[RPBE] Si at the (11-24)[1-100] symmetric tilt grain boundary in hcp Ru, 1.55 solutes per nm² of boundary (remark: the same calculation in r2SCAN missed its lab check): segregation energy at the most stable site, relative to the most stable site in bulk Ru (negative = bound) = -1.13 eV